When tetragonal MnIr2Pt in No. 123 is calculated with r2SCAN with spin–orbit coupling, the m_orb(Mn) for M ∥ c is 0.051 μB and the mL(Mn) with spins along the a direction is 0.075 μB.
When orthorhombic Ti2FeB2 in No. 65 is calculated with r2SCAN with spin–orbit coupling, the m_orb(Fe) for M ∥ c is 0.024 μB and the mL(Fe) with spins along the a direction is 0.026 μB.
When tetragonal NiPd2Pt5 in No. 139 is calculated with r2SCAN with spin–orbit coupling, the orbital magnetic moment of nickel with spins along [0 1 −0.34] is 0.013 μB, the orbital magnetic moment of palladium with spins along [0 1 −0.34] is 0.004 μB, the orbital magnetic moment of nickel with spins along [0 1 0.18] is 0.013 μB and the orbital magnetic moment of palladium with spins along [0 1 0.18] is 0.001 μB.
We ran r2SCAN with spin–orbit coupling on monoclinic Sc3ZrCo in No. 12 and found that its orbital magnetic moment of zirconium with spins along [1 0 0.60] is -0.003 μB, its orbital magnetic moment of cobalt with spins along [1 0 0.60] is 0.049 μB and its orbital moment μL of Zr for b-axis magnetisation is 0.000 μB.
When CrRh3Ir2 in P21/m is calculated with r2SCAN with spin–orbit coupling, the orbital magnetic moment of chromium with spins along [−0.01 0 1] is 0.040 μB and the orbital magnetic moment of chromium with spins along [1 0 0.01] is 0.050 μB.
When Cr2Al in I4/mmm is calculated with r2SCAN with spin–orbit coupling, the m_orb(Cr) for M ∥ c is -0.008 μB and the mL(Cr) with spins along the a direction is -0.006 μB.
We ran r2SCAN with spin–orbit coupling on NbCoNiPt in Pmmm and found that its orbital moment μL of Co for b-axis magnetisation is 0.034 μB and its m_orb(Co) for M ∥ c is 0.050 μB.
We ran r2SCAN with spin–orbit coupling on orthorhombic MnAl3 in No. 59 and found that its orbital moment μL of Mn for b-axis magnetisation is 0.016 μB and its m_orb(Mn) for M ∥ c is 0.017 μB.
When tetragonal MnFeAs is calculated with r2SCAN with spin–orbit coupling, the m_orb(Mn) for M ∥ c is 0.020 μB, the m_orb(Fe) for M ∥ c is 0.060 μB, the mL(Mn) with spins along the a direction is 0.022 μB and the mL(Fe) with spins along the a direction is 0.059 μB.
We ran r2SCAN with spin–orbit coupling on tetragonal Nb5MnRu10B4 in No. 83 and found that its m_orb(Mn) for M ∥ c is 0.021 μB and its mL(Mn) with spins along the a direction is 0.021 μB.
When FeNi4Cu2 in C2/m is calculated with r2SCAN with spin–orbit coupling, the orbital magnetic moment of iron with spins along [0.19 0 1] is 0.056 μB, the orbital magnetic moment of copper with spins along [0.19 0 1] is 0.003 μB, the orbital magnetic moment of iron with spins along [1 0 −0.19] is 0.052 μB and the orbital magnetic moment of copper with spins along [1 0 −0.19] is 0.002 μB.
We ran r2SCAN with spin–orbit coupling on monoclinic Li4MnPdO6 in No. 5 and found that its orbital magnetic moment of manganese with spins along [0.38 0 1] is -0.013 μB and its orbital moment μL of Mn for b-axis magnetisation is -0.013 μB.